Simulation summary

- La₂Th₂C₃ (space group R3̄m): r²SCAN cell volume per atom 24 Å^3/atom
- Ag2CuSbO4 (space group P1): r²SCAN crystal density 6.65 g/cm3, ΔE vs. competing phases 240 meV per atom, E_coh per atom 3.59 eV per atom
- InB₃O₆ (space group R3): r²SCAN compression modulus 134 GPa
- Rb₂Sn(SeO₄)₂ (space group R3̄m): r²SCAN ΔE_f -1.3 eV per atom
- cubic Laves phase HfW₂, (210) surface plane: r²SCAN surface energy γ 3.4 J/m2
- Fe₅Ni₇ (space group C2/m): r²SCAN particle elongation (Gibbs–Wulff construction) 1.01, particle flatness (Wulff model) 1.01, Wulff-averaged surface energy 2.33 J/m2, formation energy at a particle size of 5 nm 0.139 eV per atom, sphericity (Wulff construction) 0.94
- CaSnSe₂ (space group R3̄m), (101̄7) surface plane: r²SCAN surface energy γ 0.3 J/m2
- Sr4Sn4O11 (space group P1): G0W0@r²SCAN theoretical E_g,dir − E_g (G0W0, no excitonic effects) 0.13 eV